Computed values

| crystal | space group | functional | remark | formation energy [eV atom⁻¹] |
|---|---|---|---|---|
| Fe2TlS2 | I4/mmm | PBEsol | - | -0.51 |
| BaMg3 | P6_3/mmc | r2SCAN+rVV10 | - | 0.03 |
| MgZn2Cd3SeSTe4 | Cm | MACE-MPA-0 (machine-learned potential) | - | -0.60 |
| Au2Cu13 | P-1 | r2SCAN | - | 0.00 |
| Cr12Ga2Sn | I4/m | MACE-MPA-0 (machine-learned potential) | - | 0.11 |
| LaAgZn2 | Fm-3m | HSE06 | doubtful: it includes the strain energy of another functional's geometry | -0.29 |
| ZrTi2Sn2S10 | C2/m | MACE-MPA-0+D3(BJ) (machine-learned potential) | - | -1.06 |
| Mo2Co2IrSi4 | Cm | r2SCAN | - | -0.32 |
| Cu5Al | P-62m | rVV10 | doubtful: it includes the strain energy of another functional's geometry | -0.11 |
| ordered In0.2Ga0.2Al0.6P | Imm2 | optPBE-vdW | doubtful: it includes the strain energy of another functional's geometry | -0.55 |
| Ag3Hg2In3Te6Se2 | P1 | r2SCAN+D4 | - | -0.33 |
| Sn2LaBi3Pb2O12 | R3 | WC | doubtful: it includes the strain energy of another functional's geometry | -1.58 |
| VRh3 | P6_3/mmc | PBEsol | - | -0.41 |
| GaAl2BN4 | I-4 | r2SCAN+D3(BJ)-ATM | - | -1.16 |
| Ba2AuP | R-3m | mBEEF | doubtful: it includes the strain energy of another functional's geometry | -1.10 |
| Sc5GeSe2S3 | C2/m | LDA | doubtful: it includes the strain energy of another functional's geometry | -1.83 |
| Ba2IrZn6 | P-3m1 | OFR2 | doubtful: it includes the strain energy of another functional's geometry | -0.17 |
| Li3PTe4 | Pmn2_1 | PBEsol | - | -0.44 |
| Co3Ag | P-6m2 | HSE06 | doubtful: it includes the strain energy of another functional's geometry | 0.21 |
| TaWMo3 | Cm | r2SCAN | - | -0.08 |
| RaAg2SnS4 | I222 | PBEsol | - | -0.77 |
| Sc5SiSe4 | I4/m | MS1 | doubtful: it includes the strain energy of another functional's geometry | -1.51 |
| Al5GaS6 | Cm | rev-vdW-DF2 | - | -0.94 |
| LaIr2Ge | I41/amd | optB88-vdW | doubtful: it includes the strain energy of another functional's geometry | -0.69 |
| Ti3Sn | Pmmn | r2SCAN | - | -0.32 |
| Li2H6S3O | Cm | MACE-MPA-0+D3(BJ) (machine-learned potential) | - | -0.73 |
| RhPtGe | F-43m | r2SCAN+SOC | - | -0.48 |
| Sr3Sc2O5Te | P4/mmm | PBEsol | - | -3.02 |
| KLiO | Cmce | MACE-MPA-0+D3(BJ) (machine-learned potential) | - | -1.63 |
| Co2Ni3Si10 | Immm | vdW-DF-cx | doubtful: it includes the strain energy of another functional's geometry | -0.44 |
| Zr3TiSi4O16 | C2 | LAK | doubtful: it includes the strain energy of another functional's geometry | -3.30 |
| Ba4AgZn | P4/mmm | rMS-RPBEl | doubtful: it includes the strain energy of another functional's geometry | -0.13 |